Computed values

DFT (r2SCAN) run on HfZrO4 (HZO) (Pc), antimony substitutional on hafnium, net spin 0 μB at charge +1 and 1 μB at charge 0 (remark: one charge is never the lowest (negative U); the host also self-traps holes; such values missed their lab check) finished: full width at half maximum of the emission band at 0 K for hole capture at charge 0 = 0.55 eV